Simulation summary

Compound  Space group  Case  Theory  Result
MgCuO2  P-6m2  +2% biaxial strain in the (0001) plane, other dimensions held  PBEsol+U  density of states within about 0.2 eV of the Fermi level 0.331 states/eV per atom; mean Fermi velocity 3.399 10⁵ m/s; mean in-plane stress, positive in tension 5.253 GPa
rhombohedral Cd3ZnS3Se  No. 160  +1.6% isotropic strain within the (10-10) plane  Stillinger-Weber (force field)  energy relative to the unstrained cell 4.925 meV/atom; mean in-plane stress, positive in tension 2.005 GPa
MoO2  -  sheet  GGA-PBE  lowest optical phonon at the zone centre (negative if imaginary) 455.0 cm⁻¹
rhombohedral Li2SbAsO6  No. 148  R-3 chemical order, 100% hetero-pairs  SevenNet-l3i5 (machine-learned potential)  volume 11.0 Å³/atom